Crystal & Symmetry & System & Method & Remark & Result \\
\hline
Si-I & - & substitutional Er atom, charge state +1, Er relaxed off-center & DFT-r2SCAN & rough, as its electronic state depends on the k-points & Er–Si distance for the 2 nearest Si atoms among the neighbors of Er and of its initial site 2.66 Å; erbium–silicon separation for the 3rd to 4th closest Si atoms in the combined coordination environment of Er and its starting site 2.82 Å \\
4H-silicon carbide & P63mc, no. 186 & erbium on the carbon site, 4H polytype, Er displaced from the quasi-cubic C site into a vacancy-interstitial-like configuration, q = +3 & DFT-PBEsol & from a small supercell, whose images affect the defect strongly & minimum erbium–silicon separation within the combined coordination environment of Er and its starting site 2.36 Å; distance r(Er–Si) to the 2nd nearest of the Si atoms adjacent to Er or to its site before relaxation 2.39 Å; Er–C distance for the 2 nearest C atoms among the neighbors of Er and of its initial site 2.41 Å; erbium–silicon separation for the 3rd to 4th closest Si atoms in the combined coordination environment of Er and its starting site 2.73 Å \\